Simulation summary

At the r2SCAN molecular dynamics level, one impact of a neutral 50 eV Ar atom on α-quartz SiO2(0001) with 9.7 geminal silanols/nm² and 2.8 added HCl/nm² (incident along the normal, on a line that passes 1.88 Å from Cl 2.1 Å above the top and 0.48 Å from H 0.6 Å above the top, slab at 0 K, at the moment of the greatest force on the projectile) (remark: the slab is thin for this impact; one trajectory, not a mean) shows a projectile position along the inward surface normal, with the highest host atom as zero of -1.09 angstrom. According to DFT-PBEsol, the band of the antisymmetric N-C stretch of CH3 bonded to N (mixed with the rock of CH3 bonded to N; the lower in wavenumber of 2 such; 3 modes per cell) at the reacting site after the step Hf(NMe2)4 → Hf(NMe2)3* + NMe2* on bare (10-10) facet of GaN (computational cell 1.0 nm² in area) (remark: the product may have lower forms) has an average length of the bonds undergoing the stretching vibration of 1.465 angstrom. At the rev-vdW-DF2 level, the reaction CH3CH* → CH3* + CH* on Hf/N-terminated HfN(100) (remark: this method missed its lab check) shows an energy barrier for the surface reaction from the adsorbed initial state of 1.71 eV. At the PBEsol + spin-orbit coupling + Landauer transport level, P at the Σ5 (210)[001] symmetric tilt grain boundary in bcc W (substitutional at W site, 1.11 solute atoms/nm²) (remark: the same calculation in r2SCAN missed its lab check on pure metals' clean boundaries; the functionals differ widely on the added resistance; may not be converged) shows a solute contribution to the specific grain boundary resistance of -0.010 fΩ m², a resistance-area product of 1.58 fΩ m², a ⟨R⟩, average electron reflection probability of 55.6 % and a G/A (Landauer) of 0.3515 ×10¹⁵ S/m². According to collision-limit rate theory on CCSD(T)//ωB97X-D3(BJ), the gas-phase reaction Ti(NH2)3I + NH3 → Ti(NH2)4 + HI (remark: the same calculation in ωB97M-V missed its lab check on rates; no saddle was found, and the real rate may be far lower) has a log10 rate constant (upper bound, cm3 molecule-1 s-1, 100 °C, high-P limit) of -22.7, a log10 rate constant (upper bound, cm3 molecule-1 s-1, 200 °C, high-P limit) of -19.7, a log10 rate constant (upper bound, cm3 molecule-1 s-1, 300 °C, high-P limit) of -17.8 and a log10 rate constant (upper bound, cm3 molecule-1 s-1, 400 °C, high-P limit) of -16.4. According to r2SCAN-D4/SMD//B3LYP-D4, hydrolytic cleavage of the tungsten–oxygen bond of the WO3 model compound WO2(OH)-OWO2OH by H3O⁺ in aqueous acid (4 extra explicit H2O, [etchant] = 1 M, hydrolysis pathway) (remark: this method missed its lab check; the change with temperature is unreliable; the vibrations don't confirm a saddle; the metal has fewer neighbors than in many solids, so may react far more easily than its film; the metal may hold too few waters; ωB97M-V's barriers on metals are below measured ones; forms with a further bridge, which can be much lower, were left out) has a common logarithm of the transition-state theory (TST) rate per bond per second in 1 molar etchant at 80 °C of 6.4 and a common logarithm of the transition-state theory (TST) rate per bond per second in 1 molar etchant at 160 °C of 7.6. According to B3LYP-D4/C-PCM with no outer waters, [VF(OH)3(H2O)]- (solvent: water) (trigonal bipyramidal, triplet) has a r(V–F) of 1.962 angstrom, a r(V-OH) of 1.896 angstrom and a vanadium–water bond length of 2.202 angstrom. According to HSE06 on r2SCAN geometries, a single interstitial Ir atom in a-Na2Si2O5 (Fermi energy at midgap) (remark: not checked against measurements; a learned potential made the glass) has an energetically favoured charge state of 2 e. According to DD-PBE0 on HSE06 geometries, the (P_Si + Al_Si) complex in orthorhombic disilicon dinitride oxide [Cmc2_1] (charge -1, spin 1/2, about C1 symmetry, nucleus: Si with 1 O at 1.62 Å and 3 N at 1.71 to 1.73 Å, 2.98 Å from the atom with the most spin) (remark: this charge is never the stable one; the isotropic part lacks core polarization) has an A_iso(²⁹Si) of -16.2 MHz and an axial spin-dipolar term b of the ²⁹Si A-tensor (A∥ = a_iso + 2b) of -1.25 MHz. At the harmonic transition-state theory on optB88-vdW//rev-vdW-DF2 level, Rh(CH2CHCHCH2)_ads → Rh_ads + CH2CHCHCH2_ads on rhodium (100) (remark: the same calculation in rev-vdW-DF2 missed its lab check on barriers) shows a log10 of the rate constant of the forward reaction in s⁻¹ at 200 °C of 9.6, a log10 of the rate constant of the forward reaction in s⁻¹ at 300 °C of 10.1, a log10 of the rate constant of the forward reaction in s⁻¹ at 400 °C of 10.5 and a log₁₀(k_−1/s⁻¹), reverse step, per site with θ = 1 for each reacting adsorbate, T = 300 °C of 8.7. According to transition-state theory on PBEsol with r2SCAN+rVV10's prefactor, a single Cr adatom at an A step (with a square microfacet) of Ag(111) (remark: the same calculation in r2SCAN+rVV10 missed its lab check on barriers) has a periphery-diffusion hopping rate per path along the foot of the step at 25 °C of 1.7e+07 s⁻¹, a periphery-diffusion hopping rate per path along the foot of the step at 100 °C of 2e+08 s⁻¹, a periphery-diffusion hopping rate per path along the foot of the step at 250 °C of 3.2e+09 s⁻¹ and a periphery-diffusion hopping rate per path along the foot of the step at 400 °C of 1.5e+10 s⁻¹. According to PBEsol on r2SCAN geometries, Al in solid solution in orthorhombic titanium monosilicide [Pnma] (element-rich limits at μ_i = μ_i(pure element) or where a vacancy formation energy reaches zero, other compounds neglected) (remark: not checked against measurements) has an equilibrium activation energy for diffusion by the interstitial mechanism, relative to its most stable site (Ti-rich limit) of 7.03 eV and an equilibrium activation energy for diffusion by the interstitial mechanism, relative to its most stable site (Si-rich limit) of 5.34 eV. At the DD-RSH-CAM level, Ag on Hf's site in HfZrO4 [P-1] (an ordered alloy) shows a nearest-neighbour distance d_NN of Ag (neighbour: O), charge -3 of 2.26 angstrom and an off-center distance of the Ag dopant, charge state -3 of 0.11 angstrom. According to a mean-field microkinetic model on RPBE//rev-vdW-DF2 (worse than guessing on published processes), thermal ALD of Mo5Si3 on Si-terminated Mo5Si3(110) from MoF6, then SiH3Cl (doses: 10 Pa for 2 s then 100 Pa for 10 s, with 5 s purges) (remark: this model missed its lab check; some by-products' volatility is assumed; saturation is unsure, as dense layers rebuild the surface; self-limited growth, off the film's composition) has a net Mo GPC at 300 °C of 1.1 atoms/nm² and a net Si GPC at 300 °C of 2.2 atoms/nm². At the level of a collision-limit estimate on ωB97M-V//PBE0-D3(BJ), the gas-phase reaction Fe(CO)4(CNMe) → Fe(CO)3(CNMe) + CO (CNMe: methyl isocyanide) (remark: not checked against measurements; unsure, as CCSD(T) disagrees; a ground state's spin is unsure) shows a log₁₀ of the upper-bound high-pressure-limit rate coefficient in s⁻¹ at 200 °C of 5.4, a log₁₀ of the upper-bound high-pressure-limit rate coefficient in s⁻¹ at 300 °C of 8.0 and a log₁₀ of the upper-bound high-pressure-limit rate coefficient in s⁻¹ at 400 °C of 9.7. According to rev-vdW-DF2 on r2SCAN+rVV10 geometries, the reaction Si-H + H2S → Si-SH + H2 of one molecule with one Si-H bond in a-Si:H (10% H, H12Si108 cell) (one selected 1.49 Å bond with a low TS, the attacked Si bonded to 1 H and 3 Si, the leaving H bonded to 1 Si) (remark: the same calculation in r2SCAN+rVV10 missed its lab check on reaction energies; a learned potential made the glass; some cells of the glass have a lower form) has a ΔE_rxn (vs. free molecule + empty glass, by-product removed to the gas phase, negative = favourable) of -0.52 eV.